1. titanium mononitride (TiN) in No. 225, V_Ti–C complex, C with 1 N neighbours, host N displaced off lattice sites, vacancy formation included, C from CH4 releasing H2, removed Ti referenced to the pure element: r²SCAN+rVV10 on rescaled r²SCAN geometries (remark: not checked against measurements) solution energy (without zero-point energy) 8.89 eV, solution energy (with zero-point energy from r2SCAN) 8.37 eV
2. TiAlN2 in I41/amd, C trapped at a vacancy of Ti, C next to 1 N, one Al atom moved from its own site to a site of Ti, host N displaced off the lattice sites, including the vacancy's formation, C taken from diamond, removed Ti referred to the pure element: RPBE on rescaled r²SCAN geometries (remark: not checked against measurements; a site further from the vacancy may bind it more) solution energy (without zero-point energy) 6.38 eV
3. hydrogenated amorphous silicon, with 10% H (modelled as H12Si108), one Xe atom, at one cell's lowest site, centred 2.47 Å from the nearest atom of the undisturbed glass, closest contact Xe to H 2.77 Å: PBE0-D3(BJ) on r²SCAN+rVV10 geometries (remark: not checked against measurements; a learned potential made the glass) solution energy (from the free gas, negative if bound) -0.23 eV
4. Mo2C in Pbcn, interstitial Os: DFT (r2SCAN) (remark: not checked against measurements) solution energy (against bulk Os) 6.18 eV
5. normal-density SiO2 continuous random network generated by bond switching, one NO molecule, most favorable site in one cell, center to nearest glass atom 3.14 Å before insertion, shortest contact after insertion 3.05 Å for N–O: rev-vdW-DF2 on r²SCAN+rVV10 geometries (remark: not checked against measurements; the glass is a bond-switching model; the search can miss sites where the gas takes an electron or reacts) solution energy (from the free gas, negative if bound) -0.32 eV
6. niobium disilicide (NbSi2) in No. 180, ruthenium atom occupying a silicon lattice site (Ru_Si): optB86b-vdW on r²SCAN geometries (remark: not checked against measurements) solution energy (against bulk Ru and bulk Si) 1.84 eV
7. IrAl in No. 221, antimony atom occupying an iridium lattice site (Sb_Ir): DFT (r2SCAN) (remark: not checked against measurements; the ideal crystal is unstable in this method; may not be converged with the cell's size) solution energy (against bulk Sb and bulk Ir) 5.77 eV
8. trinickel silicide (Ni3Si) in No. 221, yttrium atom occupying a silicon lattice site (Y_Si): RPBE on r²SCAN geometries (remark: not checked against measurements) solution energy (against bulk Y and bulk Si) 1.87 eV
9. NiSi2 in Fm-3m, Co on Ni's site: DFT (r2SCAN) (remark: not checked against measurements) solution energy (against bulk Co and bulk Ni) -0.62 eV
10. an extra Ru atom in amorphous ZrSiO4, charge +4, Fermi level at mid-gap, mean over cells' lowest sites: DD-PBE0 on r²SCAN geometries (remark: not checked against measurements; a learned potential made the glass) solution energy (against a free Ru atom) -1.61 eV
11. ruthenium aluminide (RuAl) in No. 221, yttrium atom occupying a ruthenium lattice site (Y_Ru), element-rich limits at μ_i = μ_i(pure element) or where a vacancy formation energy reaches zero, other compounds neglected: RPBE on r²SCAN geometries (remark: not checked against measurements) solution energy (Ru-rich, Y from bulk Y) 1.49 eV, solution energy (Al-rich, Y from bulk Y) 0.22 eV
12. titanium silicocarbide (Ti3SiC2) in No. 194, indium atom occupying a silicon lattice site (In_Si): RPBE on r²SCAN geometries (remark: not checked against measurements) solution energy (against bulk In and bulk Si) 0.99 eV
13. Ni2Si in Pnma, V on Ni's site, the lowest of the inequivalent sites: RPBE on r²SCAN geometries (remark: not checked against measurements) solution energy (against bulk V and bulk Ni) 0.57 eV
14. rhodium silicide (RhSi) in No. 62, palladium interstitial defect (Pd_i): DFT (r2SCAN) (remark: not checked against measurements; it pushes an atom of Rh off its site) solution energy (against bulk Pd) 2.89 eV
15. hafnium mononitride (HfN) in No. 225, bromine interstitial defect (Br_i), minimum-energy Br_N kick-out configuration, Br adjacent to 4 N and 6 Hf, N host atoms displaced from lattice sites, Br from Br2 gas: RPBE on rescaled r²SCAN geometries (remark: not checked against measurements; the small cell strains the interstitial, raising its energy) solution energy (without zero-point energy) 9.93 eV, solution energy (with zero-point energy from r2SCAN) 9.97 eV
16. TaSi2 in P6222, interstitial N, most stable site, N next to 2 Si and 1 Ta, N taken from NH3 with release of H2: RPBE on rescaled r²SCAN geometries (remark: not checked against measurements) solution energy (without zero-point energy) 2.97 eV, solution energy (with zero-point energy from r2SCAN) 2.58 eV
17. Ag_i in amorphous GeSe, q = -1, E_F = E_g/2 above the VBM, average of the lowest-energy sites of all cells: HSE06 on r²SCAN geometries (remark: not checked against measurements; a learned potential made the glass) solution energy (against a free Ag atom) -2.29 eV
18. an extra Mo atom in amorphous CaMgSi2O6, charge 0, mean over cells' lowest sites: DD-PBE0 on r²SCAN geometries (remark: not checked against measurements; a learned potential made the glass) solution energy (against a free Mo atom) -1.60 eV
19. V2N in P-31m, Be on N's site, the lowest of the inequivalent sites, rich limits set by the pure elements or spontaneous vacancies, ignoring other compounds: RPBE on r²SCAN geometries (remark: not checked against measurements) solution energy (V-rich, Be from bulk Be) 1.42 eV, solution energy (N-rich, Be from bulk Be) 3.96 eV
20. OsAl in Pm-3m, Co on Al's site, rich limits set by the pure elements or spontaneous vacancies, ignoring other compounds: PBEsol on r²SCAN geometries (remark: not checked against measurements) solution energy (Os-rich, Co from bulk Co) 0.88 eV, solution energy (Al-rich, Co from bulk Co) 1.58 eV
21. RuTi in No. 221, lithium atom occupying a titanium lattice site (Li_Ti): RPBE on r²SCAN geometries (remark: not checked against measurements; may not be converged with the cell's size) solution energy (against bulk Li and bulk Ti) 1.41 eV
22. ZrC in Fm-3m, Cr on Zr's site, rich limits set by the pure elements or spontaneous vacancies, ignoring other compounds: PBEsol on r²SCAN geometries (remark: not checked against measurements) solution energy (Zr-rich, Cr from bulk Cr) 2.70 eV, solution energy (C-rich, Cr from bulk Cr) 1.74 eV
23. excess Sn atom in a SiC:H dielectric with 42% H, charge state 0, averaged over the lowest-energy site in each cell: r²SCAN+rVV10 on r²SCAN geometries (remark: not checked against measurements; the glass is a bond-switching model) solution energy (against bulk Sn) 1.65 eV, solution energy (against a free Sn atom) -1.74 eV
24. niobium(IV) carbide (NbC) in No. 225, sodium atom occupying a niobium lattice site (Na_Nb), element-rich limits at μ_i = μ_i(pure element) or where a vacancy formation energy reaches zero, other compounds neglected: DFT (r2SCAN) (remark: not checked against measurements) solution energy (Nb-rich, Na from bulk Na) 2.17 eV, solution energy (C-rich, Na from bulk Na) 2.11 eV
25. platinum (Pt) in No. 225, sulfur interstitial defect (S_i), preferred site, S from H2S with H2 evolution: PBEsol on rescaled r²SCAN geometries (remark: not checked against measurements; run without spin, though r2SCAN would give the crystal moments; the small cell strains the interstitial, raising its energy) solution energy (without zero-point energy) 2.90 eV, solution energy (with zero-point energy from r2SCAN) 2.84 eV
26. Ta5N6 in No. 193, V_N–C complex, C adjacent to 5 Ta and 1 N, including the cost of creating the vacancy, CH4 as C source with H2 as by-product, elemental reservoir for the removed N: RPBE on rescaled r²SCAN geometries (remark: not checked against measurements; the real crystal is probably full of vacancies, unlike this ideal one) solution energy (without zero-point energy) 2.00 eV, solution energy (with zero-point energy from r2SCAN) 1.48 eV
27. vanadium mononitride (VN) in No. 187, lithium atom occupying a vanadium lattice site (Li_V): optB86b-vdW on r²SCAN geometries (remark: not checked against measurements) solution energy (against bulk Li and bulk V) 3.00 eV
28. Ni_i in amorphous Al3O3N, q = +3, E_F = E_g/2 above the VBM, average of the lowest-energy sites of all cells: r²SCAN+rVV10 on r²SCAN geometries (remark: not checked against measurements; a learned potential made the glass; the glass settled further in some cells) solution energy (against bulk Ni) 4.03 eV, solution energy (against a free Ni atom) -0.82 eV
29. Ru2Al3 in No. 139, lanthanum atom occupying a ruthenium lattice site (La_Ru): DFT (r2SCAN) (remark: not checked against measurements) solution energy (against bulk La and bulk Ru) 4.71 eV
30. amorphous GeS2, one Kr atom, at one cell's lowest site, centred 3.35 Å from the nearest atom of the undisturbed glass, closest contact Kr to S 3.43 Å: PBE0-D3(BJ) on r²SCAN+rVV10 geometries (remark: not checked against measurements; a learned potential made the glass) solution energy (from the free gas, negative if bound) -0.24 eV
31. an extra Ta atom in amorphous Si2N2O, charge 0, mean over cells' lowest sites: DFT (r2SCAN) (remark: not checked against measurements; a learned potential made the glass; the guest binds to a flaw of the glass in some cells) solution energy (against bulk Ta) 1.90 eV, solution energy (against a free Ta atom) -6.02 eV
32. platinum dialuminide (PtAl2) in No. 225, nitrogen interstitial defect (N_i), energetically preferred site: N bonded to 4 Al, host Pt pushed off lattice sites, N from NH3, H2 released: DFT (r2SCAN) (remark: not checked against measurements; the lowest interstitial has a host atom off its site, which may take a high barrier to reach; in the undisturbed crystal it would dissolve less, bind to vacancies much more strongly and perhaps move faster) solution energy (without zero-point energy) 1.30 eV, solution energy (with zero-point energy) 0.87 eV